Computed values

a-AlOF, reaction Al(acac)3* → Al vacancy + Al(acac)3(g) at a top Al atom (originally bonded to 4 F and 2 O), in a rebuilt form of the surface, 1.39 nm² cell by HSE06-D3(BJ)//r²SCAN+rVV10 (remark: not checked against measurements; a state may be metastable; crowded by its periodic images; one site of one small amorphous model) → desorption energy of the volatile etch product 3.18 eV
TiO2 (amorphous), one Ar atom, at one cell's lowest site, centred 2.5 Å from the nearest atom of the undisturbed glass, closest contact Ar to O 2.78 Å by rev-vdW-DF2 on r²SCAN+rVV10 geometries (remark: not checked against measurements; a learned potential made the glass) → solution energy (relative to the free gas, negative if bound) 0.52 eV
gas-phase dissociative ionization e⁻ + AlCpH2 → AlH2⁺ + Cp + 2 e⁻ by r²SCAN-D4//ωB97X-D3(BJ) (remark: not checked against measurements) → 0 K thermochemical limit for the reaction 10.53 eV
*CH3CH(CH2)OH → *CH2CH(CH2)OH + *H over Ir(111) by RPBE//rev-vdW-DF2 (remark: not checked against measurements) → reaction energy E_rxn, non-interacting separate adsorbates 0.03 eV
bare NiO(100) surface, reaction Ni* + HCOOH(g) → Ni(HCOO)* + H* (on O) at a top Ni atom (originally bonded to 5 O), 1.38 nm² cell by rev-vdW-DF2//r²SCAN+rVV10 (remark: not checked against measurements) → reaction energy of the ligand's uptake -1.30 eV
Ge dangling bond with two Ge and one Si back-bond near the SiO2/Si0.25Ge0.75(001) interface, the Si0.25Ge0.75 relaxed, 0.5 Å into the Si0.25Ge0.75 from interface 2, total charge 0, reaction: Ge• + H2 → Ge-H + H by HISS (remark: one path at one site in one model; the released atom ends up bonded, not free; more than one step, with one saddle converged; the same calculation in HSE06 missed its lab check) → energy of the transition state with respect to the neutral dangling bond plus free H2 1.35 eV
gas-phase DEA reaction SnOF2 + e⁻ → SnF2⁻ + O by CCSD(T)//ωB97X-D3(BJ) (remark: not checked against measurements) → 0 K thermochemical limit for the reaction 0.96 eV
low-density a-SiO2, one Kr atom, at one cell's lowest site, centred 3.42 Å from the nearest atom of the undisturbed glass, closest contact Kr to O 3.44 Å, at rest by r²SCAN+rVV10 (remark: the glass is a bond-switching model) → harmonic wavenumber ν̃ of the highest-frequency guest mode in a rigid glass matrix 50 1/cm, 2nd highest harmonic eigenfrequency of the guest with the glass immobilised 30 1/cm, 3rd highest harmonic eigenfrequency of the guest with the glass immobilised 20 1/cm
Zr2Al4C5 in R-3m, r2SCAN structure by PBEsol + Boltzmann transport with a constant mean free path (remark: the same calculation in r2SCAN missed its lab check; so anisotropic that a polycrystal's value can lie far from the mean) → ordinary Hall effect (OHE) coefficient in a weak a-axis magnetic field at 295 K (negative for electrons) 11.9 ×10⁻¹⁰ m³/C, weak-field ordinary Hall constant at 295 K for a c-axis field (positive if hole-like) -0.555 ×10⁻¹⁰ m³/C, 295 K ordinary Hall coeff. (low field, avg. over directions, − for electrons, + for holes) 7.72 ×10⁻¹⁰ m³/C
monoclinic As2Se3, substitutional Mo on the As site (MoAs), on the 4e site with 3 Se neighbours at a mean 2.43 Å by r²SCAN+rVV10 with HSE06 band edges (remark: a lower state may be missing; such peaks were too low in GaN) → luminescence band maximum for radiative capture of an electron by the defect with charge +1 1.04 eV
gas-phase reaction InCl2(NEt2) → InHCl2 + EtN=CHMe by transition-state theory on ωB97M(2)//PBE0-D3(BJ) (remark: not checked against measurements) → log10 of the first-order rate coefficient at the high-pressure limit, in s⁻¹, at 200 °C -3.5, log10 of the first-order rate coefficient at the high-pressure limit, in s⁻¹, at 300 °C -0.6, log10 of the first-order rate coefficient at the high-pressure limit, in s⁻¹, at 400 °C 1.5
amorphous In-Zn oxide (In:Zn = 1:5), Zn atom (with a share of the trapped electrons; neighbours O at 1.93, 2.01 and 2.13 Å; nearest metal Zn at 2.66 Å; 1.6 Å from the defect) at an O vacancy (charge 0; the missing O was bonded to 1 In and 3 Zn; nearest metals Zn at 1.6 Å, Zn at 1.7 Å, In at 2.2 Å, Zn at 2.6 Å and Zn at 3.1 Å) by HSE06 ΔSCF on r²SCAN geometries (remark: not checked against measurements; a learned potential made the glass) → Zn 2p binding energy relative to the average for zinc in the defect-free film 0.00 eV
second transition state in the aqueous cleavage of the Ge-Si bond of Ge(OSiH3)2(SiH3)-SiH3 (a cluster model of SiGe under its native oxide) by F⁻, 3 further explicit waters, etchant at 1 mol/L, associative path; at this point: Ge-O forms and Ge-Si breaks by ωB97M-V/SMD//B3LYP-D4 → Ge-Si WBO (bond to leaving group) 0.20, partial charge on the central Ge from IAO population analysis 1.27 e, intrinsic atomic orbital (IAO) charge of the departing silicon -0.24 e, Wiberg index of the developing Ge···O bond 0.05
amorphous mixed oxide of indium, gallium and zinc in the atomic proportions 2:2:1, Ga atom (bonded to 5 O at 1.87 to 2.09 Å), defect-free, quenched sample 3 by LAK on r²SCAN geometries (remark: such values missed their lab check; a learned potential made the glass) → ⁷¹Ga quadrupole coupling constant (C_Q) -20.1 MHz
second intermediate in the aqueous oxidation of the Si-Ge bond of SiH2(OH)-GeH3 (a cluster model of SiGe) by H2O2, 3 further explicit waters, etchant at 1 mol/L, multistep oxidation; at this point: adduct by B3LYP-D4/C-PCM → d(Si–Ge) for the bond to the leaving group 2.393 Å
aqueous conversion of [VOF(OH)2] (tetrahedral, singlet) to [VO2F(H2O)3] (octahedral, singlet), balanced by liquid water by ωB97M-V/SMD//B3LYP-D4 with no outer waters (remark: not checked against measurements) → standard-state Gibbs free energy change (25 °C) 29.0 kJ/mol